First-principles data

Within rVV10, Tl₂Ga₂Se₃Te [No. 160] is found to have a volume per atom of 30.5 Å³ per atom. LiZrRhSn [No. 216] (-1.5% biaxial strain parallel to (001)) was studied in SevenNet-l3i5 (machine-learned potential), where its volume per atom equals 17.0 Å³ per atom. Ta₆SeS [No. 200] was studied in DFT (LDA), where its volume per atom equals 16.0 Å³ per atom. CsAlSeS [Ama2] was studied in DFT (LDA), where its volume per atom equals 32.8 Å³ per atom. Within BEEF-vdW, Cu₂PdZn₄ [No. 139] is found to have a volume per atom of 15.5 Å³ per atom. Within HSE06+D3(BJ), PF₃ [No. 40] (at p = 1.5 GPa) is found to have a volume per atom of 15.6 Å³ per atom. SiSn [No. 44] (-4.5% [001] uniaxial strain) was studied in DFT (r2SCAN), where its volume per atom equals 28.0 Å³ per atom. Sn₃SiGe₄ [No. 25] (at p = 1.5 GPa) was studied in DFT-PBEsol, where its volume per atom equals 26.0 Å³ per atom. Zr₆Ta₃IrRh₂ [No. 65] was studied in hybrid DFT (HSE06), where its volume per atom equals 18.9 Å³ per atom. Within hybrid DFT (HSE06), Hf3V3C2N4 [P3m1] is found to have a volume per atom of 10.2 Å³ per atom. Within PET-MAD-S 1.6 (machine-learned potential), Cu₁₀InSn [No. 12] (-0.8% biaxial strain parallel to (010)) is found to have a volume per atom of 13.1 Å³ per atom. Within WC, Nb₂GaC MAX phase [No. 194] is found to have a volume per atom of 14.2 Å³ per atom. HfZrAl₂ [No. 38] was studied in DFT-PBEsol, where its volume per atom equals 18.9 Å³ per atom. As2SSe2 [R-3m] was studied in r2SCAN+D3(BJ), where its volume per atom equals 22.0 Å³ per atom. ZrIr2Pd [P4/mmm] was studied in HSE12s, where its volume per atom equals 15.3 Å³ per atom. HfSe [No. 187] was studied in DFT-PBEsol, where its volume per atom equals 18.8 Å³ per atom. Within SOGGA, Ga₄As₂BiP [No. 82] is found to have a volume per atom of 23.6 Å³ per atom. RhAsS [No. 198] was studied in MS-B86bl, where its volume per atom equals 16.3 Å³ per atom. Ca3MgCu2 [P4/mmm] was studied in DFT (LDA), where its volume per atom equals 23.0 Å³ per atom. Cd₃Hg₂Te₅ [No. 44] was studied in DFT-PBEsol, where its volume per atom equals 34.3 Å³ per atom. Within OFR2, ZrTi₃C₄ [No. 47] is found to have a volume per atom of 10.8 Å³ per atom. Mn₃AuN [No. 221] was studied in hybrid DFT (HSE06) (remark: not the ground state), where its volume per atom equals 13.4 Å³ per atom. Within DFT (r2SCAN), Au₃Cu₅ [No. 65] (at p = 3 GPa) is found to have a volume per atom of 13.6 Å³ per atom. Within r2SCAN0, Cd₅SeTe₄ [No. 160] (-1% biaxial strain parallel to (0001)) is found to have a volume per atom of 33.1 Å³ per atom.